DFT results

At the r2SCAN+rVV10 level, the reaction [C2H3O2]* + MoO2Cl2 → Cl* + [C2H3O2]MoO2Cl at a full inhibitor layer of acetic acid (bound by AcOH + OH* → C2H3O2* + H2O; 0.7 per nm²) on methylated amorphous SiO2 (a model of SiOCH), with 2.8 Si-CH3 and 1.4 OH per nm² (1.45 nm² cell) (remark: not checked against measurements; one patch of a glass that a learned potential made; the slab may have a lower form) shows an E(adsorbed products) − E(separated reactants) of -0.37 eV and a reaction energy between isolated reactants and isolated products of 0.27 eV.

At the RPBE//rev-vdW-DF2 level, the surface reaction SiH₂Cl_ads → SiH₂_ads + Cl_ads on single-crystal Mo(111) (remark: not checked against measurements) shows a reaction energy for separately adsorbed reactants and products of -0.66 eV.

At the rev-vdW-DF2//r2SCAN+rVV10 level, the reaction Si-H* + butanal → Si-(butanal·H)* on Si(100)-(2×1) with H-Si-Si-H surface dimers (one H per dimer atom) (1.18 nm² supercell) (remark: not checked against measurements) shows an E(adsorbed products) − E(separated reactants) of -1.72 eV.

According to r2SCAN+rVV10//rev-vdW-DF2, the surface reaction CH₂NH₂_ads → CHNH₂_ads + H_ads on single-crystal Ru(0001) (remark: not checked against measurements) has a reaction energy for separately adsorbed reactants and products of -0.26 eV.